First-principles data

DFT-PBE predicts that face-centered cubic W (remark: doubtful: the cell is unstable against strain in DFT) has a C11 of 68.40 GPa, a C12 of 395.4 GPa and a C44 of -138.0 GPa. DFT-PBE gives Al3NSb2 (I-4m2) (remark: doubtful: the cell is unstable against strain in DFT) a C11 of 62.71 GPa, a C12 of 96.23 GPa, a C13 of 54.98 GPa, a C33 of 74.87 GPa and a C44 of 30.54 GPa. SevenNet-l3i5 (machine-learned potential) predicts that tetragonal NiInSb2 (P-4m2, #115) has a C11 of 77.20 GPa, a C12 of 42.24 GPa, a C13 of 40.56 GPa, a C33 of 42.35 GPa and a C44 of 6.36 GPa. MACE-MPA-0+D3(BJ) (machine-learned potential) predicts that trigonal ordered Sc0.25In0.25Al0.5N (P3m1, #156) has a C11 of 263.0 GPa, a C12 of 119.4 GPa, a C13 of 110.8 GPa, a C33 of 279.8 GPa and a C44 of -29.47 GPa. PET-OMat-S (machine-learned potential) gives cubic PbCoAg2 (Fm-3m, #225) (remark: not the ground state) a C11 of 63.78 GPa, a C12 of 82.61 GPa and a C44 of 16.76 GPa. rev-vdW-DF2 gives cubic Sn3Y (Fm-3m, #225) (remark: doubtful: the cell is unstable against strain in DFT) a C11 of 17.02 GPa, a C12 of 65.71 GPa and a C44 of 7.07 GPa. MACE-MPA-0 (machine-learned potential) gives rhombohedral GaLiCs2Cl6 (R-3m, #166) a C11 of 16.03 GPa, a C12 of 22.27 GPa, a C13 of 8.03 GPa, a C33 of 34.67 GPa and a C44 of -2.07 GPa. EAM (force field) gives Ag3Cu3Al2 (R-3m) a C11 of 107.7 GPa, a C12 of 89.14 GPa, a C13 of 61.70 GPa, a C33 of 136.3 GPa and a C44 of -15.31 GPa. PET-OMat-S (machine-learned potential) predicts that trigonal ordered PbS0.125Se0.5Te0.375 (P3m1, #156) has a C11 of 42.37 GPa, a C12 of 43.67 GPa, a C13 of 10.48 GPa, a C33 of 45.92 GPa and a C44 of 8.66 GPa. SevenNet-0 (machine-learned potential) gives K2Li2Ta3NbO12 (R3) a C11 of 101.0 GPa, a C12 of 78.11 GPa, a C13 of 40.25 GPa, a C33 of 195.1 GPa and a C44 of -309.9 GPa. PET-OMat-S+D3(BJ) (machine-learned potential) gives tetragonal LaOF (remark: doubtful: the cell is unstable against strain in DFT) a C11 of 133.4 GPa, a C12 of 22.85 GPa, a C13 of 67.67 GPa, a C33 of 164.8 GPa and a C44 of -3.36 GPa. GFN1-xTB (tight binding) predicts that bct Sn (I4/mmm, #139) has a C11 of 127.8 GPa, a C12 of 171.5 GPa, a C13 of 155.2 GPa, a C33 of 278.2 GPa and a C44 of 117.2 GPa.